First-principles data

1. gaseous TeCl2, name: tellurium dichloride: ωB97M-V without VV10//ωB97X-D3(BJ) dipole moment μ 1.89 D
2. isolated neutral Ta–Re atom pair, for the lowest state found, signed by the polarity of the rhenium end: scalar-relativistic r2SCAN dipole moment μ at an interatomic distance of 0.45 Å 0.15 D, dipole moment μ at an interatomic distance of 0.5 Å -0.58 D, dipole moment μ at an interatomic distance of 0.6 Å -0.29 D, dipole moment μ at an interatomic distance of 0.7 Å -0.53 D, dipole moment μ at an interatomic distance of 0.8 Å 0.62 D, dipole moment μ at an interatomic distance of 0.9 Å 0.01 D
3. isolated neutral Li–Br atom pair, for the lowest state found, signed by the polarity of the bromine end: scalar-relativistic r2SCAN dipole moment μ at an interatomic distance of 0.35 Å 4.85 D, dipole moment μ at an interatomic distance of 0.4 Å 4.85 D, dipole moment μ at an interatomic distance of 0.45 Å 4.08 D, dipole moment μ at an interatomic distance of 0.5 Å 3.25 D, dipole moment μ at an interatomic distance of 0.6 Å 2.37 D, dipole moment μ at an interatomic distance of 0.7 Å 1.79 D
4. gaseous CrO2Et2: PBE0-D3(BJ) molecular dipole moment 3.30 D, HOMO eigenvalue -8.21 eV, theoretical energy difference between the LUMO and the HOMO 5.07 eV, zero-point vibrational correction 357.7 kJ/mol, S°_298 401 J/(mol K), wavenumber of the strongest IR-active mode in the harmonic approximation 1129 cm⁻¹
5. gaseous TeCl(NCO), name: chloro(isocyanato)tellurium: ωB97M-V without VV10//ωB97X-D3(BJ) dipole moment μ 2.73 D
6. isolated neutral Zr–Bi atom pair, for the lowest state found, signed by the polarity of the bismuth end: scalar-relativistic r2SCAN dipole moment μ at an interatomic distance of 0.8 Å -4.18 D, dipole moment μ at an interatomic distance of 0.9 Å -4.17 D, dipole moment μ at an interatomic distance of 1 Å -4.43 D, dipole moment μ at an interatomic distance of 1.1 Å -4.63 D, dipole moment μ at an interatomic distance of 1.2 Å -3.81 D, dipole moment μ at an interatomic distance of 1.3 Å -1.35 D
7. gaseous Ir(CO)(NO), name: carbonyl(nitrosyl)iridium: ωB97M-V without VV10//ωB97X-D3(BJ) dipole moment μ 1.96 D
8. an isolated pair of neutral He and Pb atoms, lowest electronic state found, positive if the Pb end is positive: scalar-relativistic r2SCAN dipole moment μ at an interatomic distance of 0.8 Å -2.31 D, dipole moment μ at an interatomic distance of 0.9 Å -2.55 D, dipole moment μ at an interatomic distance of 1 Å -2.46 D, dipole moment μ at an interatomic distance of 1.1 Å -2.24 D, dipole moment μ at an interatomic distance of 1.2 Å -1.99 D, dipole moment μ at an interatomic distance of 1.3 Å -1.74 D
9. gaseous InMe2(iPr): PBE0-D3(BJ) molecular dipole moment 0.23 D, HOMO eigenvalue -6.33 eV, theoretical energy difference between the LUMO and the HOMO 5.37 eV, zero-point vibrational correction 426.5 kJ/mol, S°_298 454 J/(mol K), wavenumber of the strongest IR-active mode in the harmonic approximation 3004 cm⁻¹
10. gaseous RuCl2: PBE0-D3(BJ) (remark: spin-orbit coupling is treated only roughly) molecular dipole moment 0.00 D, HOMO eigenvalue -7.98 eV, theoretical energy difference between the LUMO and the HOMO 3.83 eV, zero-point vibrational correction 5.5 kJ/mol, S°_298 291 J/(mol K), wavenumber of the strongest IR-active mode in the harmonic approximation 426 cm⁻¹
11. isolated neutral Cu–Sn atom pair, for the lowest state found, signed by the polarity of the tin end: scalar-relativistic r2SCAN dipole moment μ at an interatomic distance of 0.3 Å -1.35 D, dipole moment μ at an interatomic distance of 0.35 Å 0.85 D, dipole moment μ at an interatomic distance of 0.4 Å -0.06 D, dipole moment μ at an interatomic distance of 0.45 Å -0.14 D, dipole moment μ at an interatomic distance of 0.5 Å -1.07 D, dipole moment μ at an interatomic distance of 0.6 Å -1.64 D
12. gaseous Li(dmp), dmp: 3-dimethylaminopropyl: PBE0-D3(BJ) molecular dipole moment 5.27 D, HOMO eigenvalue -4.24 eV, theoretical energy difference between the LUMO and the HOMO 3.63 eV, zero-point vibrational correction 437.0 kJ/mol, S°_298 369 J/(mol K), wavenumber of the strongest IR-active mode in the harmonic approximation 2987 cm⁻¹